Simulation summary

Zr2TiPd5 (space group I4/mmm, tetragonal) by PET-OMat-S (machine-learned potential) → highest zone-centre vibration of the computed cell 225.0 cm⁻¹
U4ReOsAl6 (space group P-3m1) by SevenNet-0 (machine-learned potential) → highest zone-centre vibration of the computed cell 405.8 cm⁻¹
Ta6WCo5 (space group Immm, orthorhombic) by MACE-MPA-0 (machine-learned potential) (remark: not the ground state) → highest zone-centre vibration of the computed cell 189.4 cm⁻¹
Ca2ScSbO6 (space group Fm-3m, cubic) by GGA-PBEsol → highest zone-centre vibration of the computed cell 862.5 cm⁻¹
In3BP4 (space group Pmm2, orthorhombic) by GFN1-xTB (tight binding) → highest zone-centre vibration of the computed cell 612.6 cm⁻¹
InAlGa3Sb5 (space group Cm, monoclinic) by GGA-PBEsol → highest zone-centre vibration of the computed cell 312.9 cm⁻¹, median energy of the optical transitions 2.846 eV, energy of mixing from InAl4Sb5 and InGa4Sb5 in the Imm2 structure 2.460 meV/atom
Ca4AgAuCu8As6 (space group I-42m, tetragonal) by SevenNet-0 (machine-learned potential) → highest zone-centre vibration of the computed cell 256.6 cm⁻¹, energy of mixing from Ca2AgCu4As3 and Ca2AuCu4As3 in the P-4m2 structure -0.424 meV/atom
La2MnGaO6 (space group R-3) by CHGNet 0.3.0 (machine-learned potential) → highest zone-centre vibration of the computed cell 714.9 cm⁻¹
Pb4Cd2Te3Se3 (space group C2) by PET-MAD-S 1.6 (machine-learned potential) → highest zone-centre vibration of the computed cell 140.1 cm⁻¹
Co2PdAu5Ni6 (space group C2, monoclinic) by PET-OMat-S (machine-learned potential) → highest zone-centre vibration of the computed cell 250.3 cm⁻¹, energy of mixing from CoPd3Ni3 and CoAu3Ni3 in the Imm2 structure -0.357 meV/atom
BaCa3Sr2Fe2O12 (space group P-4, tetragonal) by PET-OMat-S (machine-learned potential) → highest zone-centre vibration of the computed cell 602.9 cm⁻¹
Sr2HfZrO6 (space group I4/m) by GGA-PBEsol → highest zone-centre vibration of the computed cell 813.1 cm⁻¹
BaAg2GeSe2S2 (space group Fmm2) by SevenNet-l3i5 (machine-learned potential) → highest zone-centre vibration of the computed cell 343.1 cm⁻¹
TaRuCuPt3 (space group R3m, rhombohedral) by MACE-MPA-0 (machine-learned potential) → highest zone-centre vibration of the computed cell 327.3 cm⁻¹
BaSeAsPO8 (space group Cm, monoclinic) by SevenNet-0 (machine-learned potential) → highest zone-centre vibration of the computed cell 1056 cm⁻¹
CoMg2In2 (space group P4/mmm, tetragonal) by PET-OMat-S (machine-learned potential) → highest zone-centre vibration of the computed cell 371.8 cm⁻¹
Hf3TaMn2Au18 (space group I4mm, tetragonal) by PET-OMat-S (machine-learned potential) → highest zone-centre vibration of the computed cell 138.4 cm⁻¹, energy of mixing from Hf2MnAu9 and Ta2MnAu9 in the P4/mmm structure -1.225 meV/atom
Zn4Hg4SeSTe6 (space group Cm, monoclinic) by PET-OMAD-S (machine-learned potential) → highest zone-centre vibration of the computed cell 290.6 cm⁻¹, energy of mixing from Zn2Hg2STe3 and Zn2Hg2SeTe3 in the R3m structure -0.365 meV/atom
Ca2Mg2CuSe5 (space group Imm2, orthorhombic) by PET-MAD-S 1.6 (machine-learned potential) → highest zone-centre vibration of the computed cell 267.8 cm⁻¹
Pb3MgZnSn3S8 (space group Cm, monoclinic) by PET-MAD-S 1.6 (machine-learned potential) → highest zone-centre vibration of the computed cell 312.2 cm⁻¹
MgZnSiGeO6 (space group Cm, monoclinic) by MACE-MPA-0 (machine-learned potential) → highest zone-centre vibration of the computed cell 733.7 cm⁻¹
SrMg5Sn2O (space group Cm, monoclinic) by SevenNet-l3i5 (machine-learned potential) → highest zone-centre vibration of the computed cell 501.1 cm⁻¹, energy of mixing from Sr6Sn2O and Mg6Sn2O in the P-3m1 structure 40.23 meV/atom
Ag3AsSe4 (space group Pmn21, orthorhombic) by GGA-PBEsol → highest zone-centre vibration of the computed cell 261.5 cm⁻¹
K3Ag5F8 (space group Amm2, orthorhombic) by PET-MAD-S 1.6 (machine-learned potential) → highest zone-centre vibration of the computed cell 324.5 cm⁻¹
Nb4CoRh3 (space group Fmm2) by SevenNet-l3i5 (machine-learned potential) → highest zone-centre vibration of the computed cell 196.3 cm⁻¹
MgPb5Cu4In4 (space group C2/m, monoclinic) by PET-OMat-S (machine-learned potential) → highest zone-centre vibration of the computed cell 208.3 cm⁻¹
Pt6TeSe5 (space group R32, rhombohedral) by PET-MAD-S 1.6 (machine-learned potential) → highest zone-centre vibration of the computed cell 190.8 cm⁻¹
Sr2TiSnO6 (space group Fm-3m, cubic) by WC → highest zone-centre vibration of the computed cell 825.9 cm⁻¹
Cs2KRbAs6 (space group Fmm2) by PET-MAD-S 1.6 (machine-learned potential) → highest zone-centre vibration of the computed cell 295.9 cm⁻¹
Ge5Se5S (space group Cm, monoclinic) by PET-OMat-S (machine-learned potential) → highest zone-centre vibration of the computed cell 252.9 cm⁻¹, energy of mixing from Ge5Se6 and Ge5S6 in the C2/m structure -2.598 meV/atom
Ba2Al3GaO8 (space group P3, trigonal) by SevenNet-0+D3(BJ) (machine-learned potential) → highest zone-centre vibration of the computed cell 942.9 cm⁻¹
ordered Si0.75Ge0.25 (space group Fmm2, orthorhombic) by GFN1-xTB (tight binding) → highest zone-centre vibration of the computed cell 452.3 cm⁻¹, energy of mixing from Si and Ge in the I4/mmm structure -77.00 meV/atom